B3LYP-D4/C-PCM predicts that the second transition state in the aqueous cleavage of the B-N bond of B(OH)2-NHBH2 (a cluster model of boron nitride) by water (3 further explicit waters, in pure water, associative path; at this point: B-N breaks and 4 H transfers) has a distance between the central B and the leaving N of 1.615 angstrom and an imaginary-mode frequency ν_i (magnitude) of 871 cm^-1.
B3LYP-D4/C-PCM gives the fourth transition state in the aqueous cleavage of the B-N bond of B(NH2)(OH)-NHB(NH2)2 (a cluster model of boron nitride) by HF2⁻ (3 further explicit waters, etchant at 1 mol/L, associative path; at this point: B-N breaks) a distance between the central B and the leaving N of 2.263 angstrom and an imaginary-mode frequency ν_i (magnitude) of 186 cm^-1.
B3LYP-D4/C-PCM predicts that the third transition state in the aqueous cleavage of the B-N bond of B(OH)2-NHBH2 (a cluster model of boron nitride) by acid hydrolysis with H3O⁺ (3 further explicit waters, etchant at 1 mol/L, associative path; at this point: B-N breaks and H transfer) has a distance between the central B and the leaving N of 1.883 angstrom and an imaginary-mode frequency ν_i (magnitude) of 207 cm^-1.
B3LYP-D4/C-PCM gives the first transition state in the aqueous cleavage of the B-N bond of B(OH)2-NHBH2 (a cluster model of boron nitride) by OH⁻ (3 further explicit waters, etchant at 1 mol/L, associative path; at this point: B-O forms and H transfer) a distance between the central B and the leaving N of 1.493 angstrom, an imaginary-mode frequency ν_i (magnitude) of 257 cm^-1, a r(B–O, forming) of 1.984 angstrom and an angle between the forming bond and the leaving-group bond of 100 °.
PBE0-D3(BJ) gives gaseous B(hmds)3 (hmds: bis(trimethylsilyl)amido) a r(B-N) between the central atom and the ligand of 1.474 angstrom, an IAO charge on the central B of 0.43 e and a Q_Bader of the central B of 2.25 e.
B3LYP-D4/C-PCM gives the second intermediate in the aqueous cleavage of the B-N bond of B(NH2)(OH)-NHB(NH2)2 (a cluster model of boron nitride) by HF with H3O⁺ (3 further explicit waters, etchant at 1 mol/L, its parts already together, associative path; at this point: adduct) a distance between the central B and the leaving N of 1.594 angstrom, a new B–F bond length of 1.415 angstrom and a new bond–leaving group bond angle of 107 °.
B3LYP-D4/C-PCM gives the second transition state in the aqueous cleavage of the B-N bond of B(OH)2-NHSiH3 (a cluster model of SiBN) by F⁻ (3 further explicit waters, etchant at 1 mol/L, associative path; at this point: H transfer) a distance between the central B and the leaving N of 1.587 angstrom and an imaginary-mode frequency ν_i (magnitude) of 900 cm^-1.
B3LYP-D4/C-PCM predicts that the first intermediate in the aqueous cleavage of the B-N bond of B(NH2)(OH)-NHB(NH2)2 (a cluster model of boron nitride) by F⁻ (3 further explicit waters, etchant at 1 mol/L, associative path; at this point: adduct) has a distance between the central B and the leaving N of 1.517 angstrom, a new B–F bond length of 1.490 angstrom and a new bond–leaving group bond angle of 108 °.
B3LYP-D4/C-PCM gives the first intermediate in the aqueous cleavage of the B-N bond of B(OH)2-NHBH2 (a cluster model of boron nitride) by HF (3 further explicit waters, etchant at 1 mol/L, associative path; at this point: adduct) a distance between the central B and the leaving N of 1.519 angstrom, a new B–F bond length of 1.474 angstrom and a new bond–leaving group bond angle of 109 °.
B3LYP-D4/C-PCM predicts that the first transition state in the aqueous cleavage of the B-N bond of B(OH)2-NHBH2 (a cluster model of boron nitride) by water (helped by H3PO4) (3 further explicit waters, etchant at 1 mol/L, associative path; at this point: B-O forms) has a distance between the central B and the leaving N of 1.473 angstrom, an imaginary-mode frequency ν_i (magnitude) of 219 cm^-1, a r(B–O, forming) of 1.990 angstrom and an angle between the forming bond and the leaving-group bond of 99 °.
B3LYP-D4/C-PCM gives the second intermediate in the aqueous cleavage of the B-N bond of B(OH)2-NHB(NH2)2 (a cluster model of boron nitride) by water (helped by H3PO4) (3 further explicit waters, etchant at 1 mol/L, associative path; at this point: adduct) a distance between the central B and the leaving N of 1.614 angstrom.
B3LYP-D4/C-PCM gives the first transition state in the aqueous cleavage of the B-N bond of B(OH)2-NHB(NH2)2 (a cluster model of boron nitride) by F⁻ (3 further explicit waters, etchant at 1 mol/L, associative path; at this point: B-F forms) a distance between the central B and the leaving N of 1.457 angstrom, an imaginary-mode frequency ν_i (magnitude) of 245 cm^-1, a r(B–F, forming) of 1.963 angstrom and an angle between the forming bond and the leaving-group bond of 103 °.
B3LYP-D4/C-PCM gives transition state 2 of the aqueous-phase B(OH)2-NHSiH3 + H3PO4 reaction (B–N scission, cluster model of SiBN) (3 further explicit waters, etchant at 1 mol/L, associative path; at this point: B-N breaks) a distance between the central B and the leaving N of 2.329 angstrom and an imaginary-mode frequency ν_i (magnitude) of 152 cm^-1.
B3LYP-D4/C-PCM predicts that the first transition state in the aqueous cleavage of the B-N bond of B(NH2)(OH)-NHB(NH2)2 (a cluster model of boron nitride) by F⁻ (3 further explicit waters, etchant at 1 mol/L, associative path; at this point: B-F forms) has a distance between the central B and the leaving N of 1.465 angstrom, an imaginary-mode frequency ν_i (magnitude) of 225 cm^-1, a r(B–F, forming) of 1.887 angstrom and an angle between the forming bond and the leaving-group bond of 103 °.
B3LYP-D4/C-PCM gives the first reaction intermediate formed when the HF2⁻ ion cleaves the B-N bond of B(OH)2-NHSiH3 (a model cluster for SiBN) in aqueous solution (3 further explicit waters, etchant at 1 mol/L, associative path; at this point: adduct) a distance between the central B and the leaving N of 1.518 angstrom, a new B–F bond length of 1.443 angstrom and a new bond–leaving group bond angle of 113 °.
B3LYP-D4/C-PCM gives the second transition state in the aqueous cleavage of the B-N bond of B(OH)2-NHB(NH2)2 (a cluster model of boron nitride) by F⁻ (3 further explicit waters, etchant at 1 mol/L, associative path; at this point: H transfer) a distance between the central B and the leaving N of 1.569 angstrom and an imaginary-mode frequency ν_i (magnitude) of 1062 cm^-1.